First-principles data

wurtzite ZnO with 8.33% of the anions replaced by S, Zn<sub>48</sub>O<sub>44</sub>S<sub>4</sub> supercell, zero stress, monodomain
functional: r²SCAN
remark: the same calculation in r2SCAN+rVV10 missed its lab check
piezoelectric charge constant d33: 10.8 pm/V
piezoelectric charge constant d31: -5.5 pm/V
piezoelectric charge constant d15: -12.5 pm/V
effective thin-film piezoelectric constant d33,f, clamped in plane, along c: 5.51 pm/V

wurtzite ZnO:In with 8.33% cation-site substitution and 4.17% of cation sites vacant for charge compensation, stress-free, Zn<sub>42</sub>In<sub>4</sub>O<sub>48</sub> SQS supercell, one configuration, monodomain
functional: LDA
remark: the same calculation in r2SCAN+rVV10 missed its lab check
piezoelectric charge constant d33: 25.1 pm/V
piezoelectric charge constant d31: -9.9 pm/V
piezoelectric charge constant d15: -13.0 pm/V
effective thin-film piezoelectric constant d33,f, clamped in plane, along c: 12.95 pm/V

polar orthorhombic (Pca21) Hf0.5Zr0.5O2 with Ca on 3.12% of the cation sites and W on 3.12% of the cation sites, stress-free, one quasi-random Hf15Zr15CaWO64 cell, single domain, axis 1 the long one and 3 along the polarization as counted from fluorite
functional: PBEsol
remark: not checked against measurements
piezoelectric charge constant d33: -2.2 pm/V
piezoelectric charge constant d31: -3.9 pm/V
piezoelectric charge constant d32: -2.2 pm/V
piezoelectric charge constant d15: -3.4 pm/V
piezoelectric charge constant d24: 8.6 pm/V
effective thin-film piezoelectric constant d33,f, clamped in plane, along c: -4.14 pm/V

Pca2₁ HfO<sub>2</sub> with Y on 6.25% and W on 3.12% of the cation sites, zero external stress, one Hf<sub>29</sub>Y<sub>2</sub>WO<sub>64</sub> SQS supercell, one domain, index 1 for the long axis and 3 for the polar axis, pointing along P relative to fluorite
functional: LDA
remark: not checked against measurements
piezoelectric charge constant d33: -2.7 pm/V
piezoelectric charge constant d31: -1.7 pm/V
piezoelectric charge constant d32: -1.8 pm/V
piezoelectric charge constant d15: -1.5 pm/V
piezoelectric charge constant d24: 7.8 pm/V
effective thin-film piezoelectric constant d33,f, clamped in plane, along c: -3.88 pm/V

Pca2₁ ZrO<sub>2</sub> with Ga on 3.12% and V on 3.12% of the cation sites, zero external stress, one Zr<sub>30</sub>GaVO<sub>64</sub> SQS supercell, one domain, index 1 for the long axis and 3 for the polar axis, pointing along P relative to fluorite
functional: PBEsol
remark: not checked against measurements
piezoelectric charge constant d33: -2.2 pm/V
piezoelectric charge constant d31: -6.1 pm/V
piezoelectric charge constant d32: -3.1 pm/V
piezoelectric charge constant d15: -6.6 pm/V
piezoelectric charge constant d24: 12.2 pm/V
effective thin-film piezoelectric constant d33,f, clamped in plane, along c: -4.86 pm/V

Mg-doped wurtzite ZnS with Mg on 25% of cation sites, stress-free, Zn<sub>36</sub>Mg<sub>12</sub>S<sub>48</sub> SQS supercell, one configuration, monodomain
functional: PBEsol
remark: not checked against measurements
piezoelectric charge constant d33: 4.2 pm/V
piezoelectric charge constant d31: -2.3 pm/V
piezoelectric charge constant d15: -5.7 pm/V
effective thin-film piezoelectric constant d33,f, clamped in plane, along c: 2.49 pm/V

polar orthorhombic (Pca21) HfO2 with Sr on 3.12% of the cation sites and Ta on 6.25% of the cation sites, stress-free, one quasi-random Hf29Ta2SrO64 cell, single domain, axis 1 the long one and 3 along the polarization as counted from fluorite
functional: r²SCAN
remark: not checked against measurements
piezoelectric charge constant d33: -1.6 pm/V
piezoelectric charge constant d31: -4.5 pm/V
piezoelectric charge constant d32: -1.6 pm/V
piezoelectric charge constant d15: -3.1 pm/V
piezoelectric charge constant d24: 7.4 pm/V
effective thin-film piezoelectric constant d33,f, clamped in plane, along c: -3.30 pm/V

Pca2₁ ZrO<sub>2</sub> with Ba on 3.12% and W on 3.12% of the cation sites, zero external stress, one Zr<sub>30</sub>BaWO<sub>64</sub> SQS supercell, one domain, index 1 for the long axis and 3 for the polar axis, pointing along P relative to fluorite
functional: r²SCAN+rVV10
remark: not checked against measurements; uncertain, as one strain is very soft
piezoelectric charge constant d33: -3.9 pm/V
piezoelectric charge constant d31: -6.7 pm/V
piezoelectric charge constant d32: -1.9 pm/V
piezoelectric charge constant d15: -4.0 pm/V
piezoelectric charge constant d24: 10.3 pm/V

polar orthorhombic (Pca21) HfO<sub>2</sub> with Eu on 18.8% of the cation sites and compensating vacancies on 4.69% of the O sites, zero external stress, one Hf<sub>26</sub>Eu<sub>6</sub>O<sub>61</sub> SQS supercell, one domain, index 1 for the long axis and 3 for the polar axis, pointing along P relative to fluorite
functional: PBEsol
remark: not checked against measurements; the polar phase is strongly distorted; a more distorted form of the stress-free polar phase is lower; functionals disagree widely
piezoelectric charge constant d33: -4.1 pm/V
effective thin-film piezoelectric constant d33,f, clamped in plane, along c: -3.29 pm/V

Pca2₁ ZrO<sub>2</sub> with Ge on 3.12% and Ce on 3.12% of the cation sites, zero external stress, one Zr<sub>30</sub>GeCeO<sub>64</sub> SQS supercell, one domain, index 1 for the long axis and 3 for the polar axis, pointing along P relative to fluorite
functional: r²SCAN+rVV10
remark: not checked against measurements
piezoelectric charge constant d33: -2.8 pm/V
piezoelectric charge constant d31: -3.3 pm/V
piezoelectric charge constant d32: -3.2 pm/V
piezoelectric charge constant d15: -3.2 pm/V
piezoelectric charge constant d24: 10.0 pm/V
effective thin-film piezoelectric constant d33,f, clamped in plane, along c: -4.79 pm/V

Pca2₁ Hf<sub>0.5</sub>Zr<sub>0.5</sub>O<sub>2</sub> with Sr on 6.25% and Nb on 12.5% of the cation sites, zero external stress, one Hf<sub>13</sub>Zr<sub>13</sub>Nb<sub>4</sub>Sr<sub>2</sub>O<sub>64</sub> SQS supercell, one domain, index 1 for the long axis and 3 for the polar axis, pointing along P relative to fluorite
functional: LDA
remark: not checked against measurements
piezoelectric charge constant d33: -1.5 pm/V
piezoelectric charge constant d31: -1.6 pm/V
piezoelectric charge constant d32: -4.0 pm/V
piezoelectric charge constant d15: -0.5 pm/V
piezoelectric charge constant d24: 13.6 pm/V
effective thin-film piezoelectric constant d33,f, clamped in plane, along c: -3.30 pm/V

polar orthorhombic (Pca21) HfO<sub>2</sub> with Ho on 18.8% of the cation sites and compensating vacancies on 4.69% of the O sites, zero external stress, one Hf<sub>26</sub>Ho<sub>6</sub>O<sub>61</sub> SQS supercell, one domain, index 1 for the long axis and 3 for the polar axis, pointing along P relative to fluorite
functional: PBEsol
remark: not checked against measurements; the polar phase is strongly distorted
piezoelectric charge constant d33: -1.1 pm/V
piezoelectric charge constant d31: 4.2 pm/V
piezoelectric charge constant d32: -0.2 pm/V
piezoelectric charge constant d15: 6.3 pm/V
piezoelectric charge constant d24: 10.6 pm/V
effective thin-film piezoelectric constant d33,f, clamped in plane, along c: 0.15 pm/V

polar orthorhombic (Pca21) Hf<sub>0.25</sub>Zr<sub>0.75</sub>O<sub>2</sub> with Sr on 6.25% of the cation sites and compensating vacancies on 3.12% of the O sites, zero external stress, one Zr<sub>23</sub>Hf<sub>7</sub>Sr<sub>2</sub>O<sub>62</sub> SQS supercell, one domain, index 1 for the long axis and 3 for the polar axis, pointing along P relative to fluorite
functional: r²SCAN+rVV10
remark: not checked against measurements
piezoelectric charge constant d33: -2.8 pm/V
piezoelectric charge constant d31: -0.9 pm/V
piezoelectric charge constant d32: -4.6 pm/V
piezoelectric charge constant d15: -4.0 pm/V
piezoelectric charge constant d24: 6.3 pm/V
effective thin-film piezoelectric constant d33,f, clamped in plane, along c: -4.57 pm/V

Mg-doped wurtzite ZnS with Mg on 16.7% of cation sites, stress-free, Zn<sub>40</sub>Mg<sub>8</sub>S<sub>48</sub> SQS supercell, one configuration, monodomain
functional: HSE06
remark: not checked against measurements
piezoelectric charge constant d33: 3.0 pm/V
piezoelectric charge constant d31: -1.7 pm/V
piezoelectric charge constant d15: -4.4 pm/V
effective thin-film piezoelectric constant d33,f, clamped in plane, along c: 1.84 pm/V